First-principles data

According to r2SCAN+rVV10, a surface O atom (bonded to 3 Cu, and to Si of the adsorbate; level with the adsorbate-free surface's top heavy atom) beside reacted SiMe3Cl (split into C3H9Si (on Cu and O) and Cl (on Cu)) on bare Cu2O(111) surface (coverage 0.81 per nm²) (remark: another termination may be more stable; the surface is metastable, as it has a lower form; includes a rearrangement of the slab; other products may be lower) has a shortest bond length O-Cu of 1.90 Å, a longest bond length O-Cu of 1.96 Å and a bond length O-Si (to the adsorbate) of 1.69 Å.